Simulation summary

At the r2SCAN on HSE06 geometries level, a nearest-neighbor Li_Ga–H_i pair in hexagonal GaN (charge +1, spin 1, about Cs symmetry, nucleus: Ga with 4 N at 1.91 to 1.99 Å and 1 Li at 2.59 Å, 1.99 Å from the atom with the most spin, mean of 2 alike) shows a CQ(⁶⁹Ga) of 19.1 MHz and a Voronoi spin population of the atom of -0.004 electrons.